Computed values

gas-phase reaction [Sr(NEt2)2]2 → 2 Sr(NEt2)2
functional: a collision-limit estimate on r2SCAN-D4//PBE0-D3(BJ)
remark: not checked against measurements
log10 of an upper bound on the high-pressure rate constant in s⁻¹ at 200 °C: -1.8
log10 of an upper bound on the high-pressure rate constant in s⁻¹ at 300 °C: 2.4
log10 of an upper bound on the high-pressure rate constant in s⁻¹ at 400 °C: 5.2

dissociative attachment process e + CClBr₃ → Cl⁻ + CBr₃ in the gas phase
functional: r2SCAN-D4//ωB97X-D3(BJ)
remark: not checked against measurements
thermodynamic energy threshold E_thr at 0 K: -0.85 eV

SrTiO₃ perovskite with 2 In on Ti sites and 1 oxygen vacancy per 8 f.u., zero-stress geometry in P1, lowest-energy atomic arrangement found, axes chosen so that a_pc ≤ b_pc ≤ c_pc
functional: PBEsol on r2SCAN+rVV10 geometries
remark: not checked against measurements
site-averaged aa component of the Ti Born effective charge tensor: 6.44 e
mean Born effective charge Z*_bb of Ti: 5.91 e
mean cc component of the Born effective charge tensor of Ti: 5.94 e
site-averaged aa component of the O Born effective charge tensor: -2.87 e
mean Born effective charge Z*_bb of O: -2.73 e
mean cc component of the Born effective charge tensor of O: -2.80 e

quartz (SiO₂) (No. 154), C in an interstitial position, lowest-energy configuration for each charge state
functional: r²SCAN
remark: not checked against measurements
lowest eigenvalue of the elastic dipole tensor in charge state -2, with the Fermi level at the VBM (positive for lattice expansion): -7.0 eV
elastic dipole tensor, middle principal component, q = -2, E_F at VBM, positive if the defect expands the lattice: 4.9 eV
largest principal value of the elastic dipole tensor in charge state -2 with the Fermi level at the VBM (positive for lattice expansion): 8.0 eV

MoO(NH₂)Cl* rearrangement to MoO(HCl)(NH)* over Mo/N-terminated β-Mo₂N(001)
functional: optB88-vdW//rev-vdW-DF2
remark: the same calculation in rev-vdW-DF2 missed its lab check
forward barrier E_a,fwd, referenced to the adsorbed reactant: 3.00 eV

Al(CH₃CH(CH₂)CH₃)I2 adspecies on the (111) surface of Al/Sc-terminated Al₃Sc
functional: RPBE//rev-vdW-DF2
remark: the same calculation in rev-vdW-DF2 missed its lab check; some starts fell apart, so it may be short-lived
adsorbate binding energy (negative = attractive): -0.97 eV
energy of formation from Al(s), CH₄(g), HI(g) and H₂(g): 0.27 eV

amorphous HfO₂ surface with an OH density of 6.7 nm⁻², full inhibitor layer of butylamine (bound by BuNH2 + OH* → C4H10N* + H2O), 1.19 nm² periodic slab, molecular surface concentration 4.2 nm⁻²
functional: HSE06-D3(BJ)//r2SCAN+rVV10
remark: r2SCAN+rVV10 missed its lab check on layers' densities and losses; one patch of a glass that a learned potential made; the full layer is unfavourable at 200 °C and 100 Pa
mean reaction energy per molecule: 0.26 eV
energy change on re-adsorption of the most loosely bound inhibitor molecule: 0.30 eV

LaMg₃ (No. 225), r2SCAN-optimized geometry
functional: r2SCAN + spin-orbit coupling + Boltzmann transport with a constant relaxation time
remark: the same calculation in r2SCAN missed its lab check on Hall coefficients for a constant mean free path
weak-field ordinary Hall coefficient at 295 K: -3.00 ×10⁻¹⁰ m³/C

gaseous ZrH2Cl2, name: dichlorodihydridozirconium
functional: CCSD(T)//ωB97X-D3(BJ)
remark: not checked against measurements
ionization energy without geometry relaxation: 11.19 eV
adiabatic IP (cation undergoes rearrangement): 8.48 eV
vertical electron affinity EA_v: 1.04 eV
EA_ad: 1.38 eV
anion vertical detachment energy: 1.62 eV

RuAl (110) surface, bare before adsorption, with 1.0 × 10¹⁴ O atoms/cm² adsorbed, simulation cell with a 1.00 nm² cross-section parallel to the surface
functional: r2SCAN+rVV10
remark: r2SCAN+rVV10's magnetism here may be an artefact; this method missed its lab check on level shifts
work function Φ: 4.95 eV
modification-induced work function change, ΔΦ: 0.12 eV

amorphous InGaZnO4 (cooled at 270 K/ps), Ga atom (bonded to 4 O and 1 H; to 4 O without the defect; 1.81 Å from the defect) at interstitial H (charge -1; as H on metal; nearest metals Ga at 1.7 Å, Ga at 1.8 Å, Ga at 2.5 Å, In at 2.8 Å and Ga at 3.2 Å)
functional: r²SCAN
remark: such values missed their lab check; a learned potential made the glass; usually not the lowest form at this charge; includes a lasting rearrangement of the glass
NQCC C_Q for Ga-71: 16.4 MHz
quadrupolar asymmetry: 0.57

H/Si(100)-(2×1) at 1 ML coverage (one H on each dimerized Si), band of the Si-H stretch of SiH bonded to three Si (3 modes per cell) at the reacting site after the step Si-H* + SiCl4 → Si-SiCl3* + HCl, cell covering 1.2 square nanometres
functional: GGA-PBEsol
remark: not checked against measurements; the product may have lower forms; rough, from few k-points
in-plane IR intensity per cell (x + y): 42 km/mol